Calculated properties

DFT (LDA) gives ordered AlSe0.5S0.5 (#187) an E_f of -0.81 eV/atom.